| compound | case | method | remark | result |
|---|---|---|---|---|
| reaction MnH(CO)3(g) → MnH(CO)2(g) + CO(g) | - | B2GP-PLYP-D3(BJ)//ωB97X-D3(BJ) | not checked against measurements; a ground state's spin is unsure; spin-contaminated | BDE(0 K) 1.34 eV |
| grain-boundary S in fcc Cu (Σ13 symmetric tilt, plane (510), axis [001]) | substitutional solute on the Cu site, 3.07 atoms nm⁻² | r2SCAN + Landauer transport | this method missed its lab check on pure metals' clean boundaries; may not be converged | solute-induced increase in specific grain boundary resistance 0.34 fΩ m²; specific resistance (resistance × area) 0.453 fΩ m²; mean electron reflectivity 33.8 %; ballistic Landauer conductance per unit area 0.7474 ×10¹⁵ S/m² |
| reaction Pt(MeCp)(CH3)* → Pt(CH3)* + (MeCp)* on Si-terminated PtSi(011) (axes b < a < c) | - | rev-vdW-DF2 | this method puts whole depositions too far uphill | reaction energy E_rxn, non-interacting separate adsorbates -0.31 eV |
| orthorhombic Hf0.5Zr0.5O2(100) film on an amorphous SiO2 substrate | O atom (bonded to 2 Hf at 2.10 to 2.33 Å and 2 Zr at 2.11 to 2.23 Å; 2.1 Å from the defect's centre; 3.0 Å into the orthorhombic Hf0.5Zr0.5O2 from the interface) at interstitial H (charge -1; 3.4 Å into the orthorhombic Hf0.5Zr0.5O2 from the interface) in a stack | r2SCAN ΔSCF on HSE06 geometries | atoms' shifts narrowly missed their lab check; one small model of the interface; the alloy is an ordered stand-in | O 1s core-level shift relative to the same atom in the defect-free structure -0.25 eV |
| an SnS-type monolayer of GeSe | at -1% biaxial strain, relaxed from a polar start | HSE06 on r2SCAN+rVV10 geometries | not checked against measurements | theoretical bandgap 1.69 eV |
| Ir(CH2CHCH2)(CO)3* → Ir(CH2CHCH2)(CO)2* + CO* over the Si-terminated (011) facet of IrSi (b < a < c) | - | harmonic transition-state theory on RPBE//rev-vdW-DF2 | - | log10 k_fwd (s⁻¹) at 200 °C 13.0; log10 k_fwd (s⁻¹) at 300 °C 13.1; log10 k_fwd (s⁻¹) at 400 °C 13.1; log10 k_b (s⁻¹ per site, unit coverages) at 300 °C 5.6; log10 of the reactive sticking probability at 300 °C 0.0 |
| free-standing (001) slab of polar orthorhombic (Pca21) Hf0.5Zr0.5O2 with 6 cation layers | 1 O removed per 26 Å² on each side and 2 F added for each one removed, polar axis along [001], Hf and Zr on alternating planes, faces identified by the as-cut polarization | r2SCAN+rVV10 | not checked against measurements | parent bulk phase energy with the monoclinic (P21/c) bulk set to zero 39.3 meV per cation |
| fluorine incorporated in place of oxygen in the amorphous Ga2O3 network | at the oxygen site whose three bonds to gallium measured 1.86, 1.86 and 1.91 Å before defect formation | HSE06 | a learned potential made the glass; not checked against measurements; one site in one model | reaction energy ΔE for V_O (charge 0) + ½F2 → filled site (charge +1) with E_F at the conduction band minimum (negative if favourable) -3.39 eV; reaction energy ΔE for V_O (charge +2) + ½F2 → filled site (charge +1) with E_F at the conduction band minimum (negative if favourable) -6.23 eV |